When a regular Si-Si bond with added OH near the interface of SiO2 on Si0.75Ge0.25(001) strained to Si (1.6 Å into the Si0.75Ge0.25 from interface 1) is calculated with HISS (remark: one site in one model; a lower structure may be missing; not checked against measurements), the E<sub>B</sub> vs. free OH radical, positive if bound, constant charge +1 is 4.77 eV, the OH removal energy to a free OH radical with E<sub>F</sub> at the Si<sub>0.75</sub>Ge<sub>0.25</sub> valence-band maximum is 3.74 eV and the E<sub>b</sub> (>0 bound, free OH radical reference) at midgap E<sub>F</sub> of Si<sub>0.75</sub>Ge<sub>0.25</sub> is 3.16 eV.

When a Si dangling bond (backed by two C and one N) with added OH near the interface of nitrided SiO2 on 4H-SiC(11-20) (0.7 Å into the 4H-SiC from interface 2) is calculated with HSE06 (remark: one site in one model; the site was built around H, so may be tight; a lower structure may be missing; its depth differs with its charge; not checked against measurements), the E<sub>B</sub> vs. free OH radical, positive if bound, constant charge 0 is 5.37 eV, the binding energy (positive if bound) relative to a free OH radical (Fermi level at the VBM of 4H-SiC) is 3.96 eV, the binding energy (positive if bound) relative to a free OH radical (Fermi level at mid-gap of 4H-SiC) is 5.37 eV and the binding energy (positive if bound) relative to a free OH radical (Fermi level at the CBM of 4H-SiC) is 5.00 eV.